Task: estimate the DD-r2SCAN result for a substitutional F impurity at the O site next to a substitutional C impurity at the Al site (F(O)–C(Al)) in corundum (Al₂O₃) (lowest-energy structure taken separately for each charge) (remark: not checked against measurements).
Answer: relaxation volume (charge 0) 0.7 Å³, slope of the formation energy with tensile biaxial strain in the (001) plane (charge 0) 54 meV/%, slope of the formation energy with tensile strain under uniaxial stress along [100] (charge 0, minimum over orientations) 10 meV/% and slope of the formation energy with tensile strain under uniaxial stress along [100] (charge 0, maximum over orientations) 32 meV/%